Calculated properties

We ran HSE06 on GaGeSe [R-3m] and found that its calculated E_g^dir is 0.94 eV and its calculated electronic band gap E_g with SOC included is 0.90 eV. When TaMoS [P4/nmm] is calculated with r2SCAN+rVV10, the crystal density is 10.36 g/cm3, the energy relative to competing phases is 181 meV/atom, the cohesive energy E_c is 6.38 eV/atom and the DOS(E_F) is 0.71 per eV per atom. We ran r²SCAN on Ba6MgNi2W3O18 [I4/mmm] and found that its max. atomic moment is 1.68 Bohr magnetons, its μ_0M_s is 0.00 T and its energy advantage of parallel spin alignment over the best alternative arrangement is -17 meV per magnetic atom. Measurements on Te (P3121) find a cohesive energy of 199 kJ/mol (enthalpy of atomization). Measurements on Te (rhombic) find a density of 6.24 g/cm³ (293 K). We ran r2SCAN+rVV10 on Te [R-3m] (NSP calculation) and found that its crystal density is 6.65 g/cm3, its cohesive energy E_c is 2.44 eV/atom and its DOS(E_F) is 0.539 per eV per atom. When Sr3Y8CuF32 [P1] is calculated with r2SCAN0, the calculated band gap is 6.7 eV. We ran r2SCAN+U on Magnéli phase Ti9O17 and found that its formation energy from the elements is -3.3 eV/atom. When a (11-20)-oriented surface of Cs6SnO [R3m] is calculated with r2SCAN+rVV10 (remark: perhaps lowered by a distortion), the surface formation energy is 0.2 J/m^2. We ran r²SCAN on a (132)-oriented surface of Ga2Ge2O7 [C2/m] and found that its ionisation energy is 7.3 eV. We ran r²SCAN on a (102)-oriented surface of La3IrO6 [P21/c] and found that its surface formation energy is 1.1 J/m^2. We ran r²SCAN on Na10YSb9Te20 [C2/c] and found that its bulk modulus B_0 is 33 GPa. When Nb2Ni3Si [P21/m] is calculated with r²SCAN, the bulk modulus B_0 is 220 GPa. When Zr2CO [P63/mmc] is calculated with r²SCAN, the formation energy from the elements is -1.9 eV/atom. We ran r2SCAN+rVV10 on CsY3Hf2O9 [R-3m] and found that its crystal density is 6.88 g/cm3, its energy relative to competing phases is 64 meV/atom and its cohesive energy E_c is 7.15 eV/atom. We ran r²SCAN on a (10-11)-oriented surface of Ca23HgSb8(BO3)8 [P-6m2] and found that its surface formation energy is 0.9 J/m^2. We ran r²SCAN on CmB6 [Pm-3m] and found that its bulk modulus B_0 is 181 GPa. When TiWCo2Ge2 [I-42d] is calculated with r²SCAN, the calculated band gap is 1.1 eV.